Simulation summary

Ag$_5$Cu$_4$Ge$_2$Sb (space group P3m1, No. 156)
functional: PET-OMat-S (machine-learned potential)
formation energy: 0.12 eV/atom

tantalum digermanide (space group Pnma, No. 62)
functional: HSE
formation energy: -0.21 eV/atom